First-principles data

2H epsilon-GaSe, neutral hydrogen interstitial, 32-site supercell, μ_Se at the Se-rich limit
functional: PBE+D3(BJ)
formation energy: 1.37 eV

Sr2TiRuO6 (space group P4/mmm), nitrogen substitutional on oxygen (next to 2 Ru), doped with 8.33% nitrogen
functional: PBEsol
density of states within about 0.4 eV of the Fermi level: 0.150 states/eV per atom
net spin moment of the cell: 0.001 μB
largest spin moment on one atom: 0.000 μB